Calculated properties

compound; case; method; remark; result
amorphous Si3N4 with 4.3 NH2 and 4.3 NH per nm²; "reaction [C4H10N]H* + HfCp(NMe2)3 → [C4H10N]Hf(C5H5)(NMe2)2* + HNMe2 (HfCp(NMe2)3 = (cyclopentadienyl)tris(dimethylamido)hafnium) at a full inhibitor layer of butylamine (bound by BuNH2 → C4H11N*; 1.7 per nm²), 1.16 nm² cell"; optB88-vdW//r²SCAN+rVV10; "not checked against measurements; an unconfirmed saddle; its edge-sharing tetrahedra may be unusually reactive; one patch of a glass that a learned potential made; other bonds change too; the slab has a lower form"; "TS energy relative to separated reactants -0.26 eV; activation barrier relative to the adsorbed state 1.09 eV"
amorphous MoO3 with 4.1 OH/nm² (model of the native oxide on Mo); "reaction O-H* + Ru(tmm)(CO)3 → O-Ru(CO)3(tmm·H)* (Ru(tmm)(CO)3 = tricarbonyl(trimethylenemethane)ruthenium) at a full inhibitor layer of 3-hexyne (bound by hexyne + H* → C6H11*; 2.7 per nm²), 1.46 nm² periodic slab model"; rev-vdW-DF2//r²SCAN+rVV10; "not checked against measurements; a structure isn't fully relaxed; from a constrained structure, not a true saddle; one patch of a glass that a learned potential made"; "TS energy relative to separated reactants 1.66 eV; activation barrier relative to the adsorbed state 2.13 eV; TS energy on the inhibited surface relative to that on the uninhibited surface, each at its best site 1.48 eV"
a-Al2O3 (7.2 OH/nm²); "reaction O-H* + Mo(NMe2)4 → O-Mo(NMe2)3* + HNMe2 (Mo(NMe2)4 = tetrakis(dimethylamido)molybdenum) at a full inhibitor layer of (dimethylamino)trimethylsilane (bound by SiMe3(NMe2) + H* → SiC3H9* + C2H7N; 2.7 per nm²), 1.11 nm² periodic slab model"; HSE06-D3(BJ)//r²SCAN+rVV10; "not checked against measurements; one patch of a glass that a learned potential made; the slab has a lower form"; "TS energy relative to separated reactants 1.90 eV; activation barrier relative to the adsorbed state 2.65 eV; TS energy on the inhibited surface relative to that on the uninhibited surface, each at its best site 2.92 eV; ΔE, separated reactants → adsorbed products 1.40 eV; E(separated products) − E(separated reactants) 1.85 eV"
pristine Cu(111); "reaction HfCp(NMe2)3 → C11H22HfN3* + H* (by C-H scission; HfCp(NMe2)3 = (cyclopentadienyl)tris(dimethylamido)hafnium) at a full inhibitor layer of ethanethiol (bound by EtSH → C2H5S* + ½ H2; 6.1 per nm²), less one molecule per cell,, 1.48 nm² periodic slab model"; r²SCAN+rVV10; "not checked against measurements; the inhibitors move aside, over an unknown barrier"; "TS energy relative to separated reactants 0.84 eV; activation barrier relative to the adsorbed state 1.62 eV; TS energy on the inhibited surface relative to that on the uninhibited surface, each at its best site 1.48 eV"
pristine Ru(0001); "reaction MoCl5 → MoCl4* + Cl* at a full inhibitor layer of pyridine (bound by pyridine → pyridine*; 2.5 per nm²), 1.57 nm² periodic slab model"; r²SCAN+rVV10; "not checked against measurements; includes a rearrangement of the surface; the inhibitors move aside, over an unknown barrier"; "TS energy relative to separated reactants -4.27 eV; TS energy on the inhibited surface relative to that on the uninhibited surface, each at its best site 1.55 eV; ΔE, separated reactants → adsorbed products -4.57 eV"
a-SiO2 (4.1 OH/nm²); "reaction O-[C5H13O2Si]* + HfCp(NMe2)3 → O-Hf(C5H5)(NMe2)2* + [C5H13O2Si]NMe2 (HfCp(NMe2)3 = (cyclopentadienyl)tris(dimethylamido)hafnium) at a full inhibitor layer of trimethoxy(propyl)silane (bound by Si(nPr)(OMe)3 + H* → SiC5H13O2* + CH4O; 2.8 per nm²), 1.45 nm² periodic slab model"; rev-vdW-DF2//r²SCAN+rVV10; "not checked against measurements; from a constrained structure, not a true saddle; one patch of a glass that a learned potential made; the slab has a lower form"; "TS energy relative to separated reactants 3.88 eV; activation barrier relative to the adsorbed state 4.52 eV"
borophosphosilicate glass with three B and two P to 14 Si (modelled as Si28B6P4O75); reaction B-O + NH3 → B-NH2 + H-O of one molecule with one B-O bond, at one 1.36 Å bond picked for a low product, with the attacked B bonded to 3 O, and the leaving O to 1 B and 1 Si at an angle of 149° to the bond; rev-vdW-DF2 on r²SCAN+rVV10 geometries; "barely checked against measurements; the glass is a bond-switching model; probably about 0.2 eV too low, to judge by coupled cluster on molecules"; "ΔE‡ (relative to the separated gas molecule and glass) 0.60 eV; activation energy E_a from the lowest-energy pre-reaction state at the bond 1.53 eV"
amorphous-phase HfAl2O5; reaction Al-O + H2O → Al-OH + H-O of one molecule with one Al-O bond, one typical bond, r(Al–O) = 1.75 Å, CN(attacked Al) = 4 O, CN(leaving O) = 1 Al + 2 Hf, θ at O = 96°, 126° relative to the bond; r²SCAN+rVV10; "barely checked against measurements; a learned potential made the glass; other bonds change too; probably about 0.2 eV too low, to judge by coupled cluster on molecules; the search is unsure in glasses with a metal; the attacked bond doesn't fully break; includes a lasting rearrangement of the glass"; ΔE‡ (relative to the separated gas molecule and glass) 1.34 eV
pristine W(110); "reaction MoO2Cl2 → MoOCl2* + O* at a full inhibitor layer of acetylacetone (enol) (bound by Hacac → C5H7O2* + ½ H2; 2.7 per nm²), 1.48 nm² periodic slab model"; optB88-vdW//r²SCAN+rVV10; "not checked against measurements; from a constrained structure, not a true saddle; the top may be a constrained point on the way into the layer"; "TS energy relative to separated reactants -0.20 eV; TS energy on the inhibited surface relative to that on the uninhibited surface, each at its best site 4.09 eV"
amorphous HfO2 with 6.7 OH per nm²; "reaction O-H* + Ru(EtCp)2 → O-Ru(EtCp)* + EtCpH (Ru(EtCp)2 = bis(ethylcyclopentadienyl)ruthenium) at a full inhibitor layer of acetic acid (bound by AcOH + OH* → C2H3O2* + H2O; 6.7 per nm²), less one molecule per cell,, 1.19 nm² cell"; ωB97M-V//r²SCAN+rVV10; "not checked against measurements; a surface atom is drawn up, over an unknown barrier; an unconfirmed saddle; one patch of a glass that a learned potential made"; "TS energy relative to separated reactants 2.16 eV; activation barrier relative to the adsorbed state 2.93 eV; TS energy on the inhibited surface relative to that on the uninhibited surface, each at its best site 1.25 eV"
glassy phosphosilicate network of composition Si32P4O74 with 0.125 P atoms per Si; reaction Si-O + HBr → Si-Br + H-O of one molecule with one Si-O bond, for one representative 1.61 Å Si–O bond, attacked Si coordinated by 4 O, leaving O by 2 Si, Si–O–Si angle 162°; rev-vdW-DF2 on r²SCAN+rVV10 geometries; "barely checked against measurements; the glass is a bond-switching model; probably about 0.2 eV too low, to judge by coupled cluster on molecules; the attacked bond doesn't fully break"; "ΔE‡ (relative to the separated gas molecule and glass) 1.62 eV; activation energy E_a from the lowest-energy pre-reaction state at the bond 1.93 eV"
monoclinic ZrO2(-111), hydroxylated (4.5 bridging OH per nm²); "reaction O-H* + HfCl4 → O-HfCl3* + HCl at a full inhibitor layer of acetylacetone (enol) (bound by Hacac + OH* → C5H7O2* + H2O; 3.0 per nm²), less one molecule per cell,, 1.33 nm² periodic slab model"; rev-vdW-DF2//r²SCAN+rVV10; "not checked against measurements; a lower path may exist; the reference layer relaxed to a lower form; the top may be a constrained point on the way into the layer"; "TS energy relative to separated reactants -0.99 eV; TS energy on the inhibited surface relative to that on the uninhibited surface, each at its best site 0.97 eV"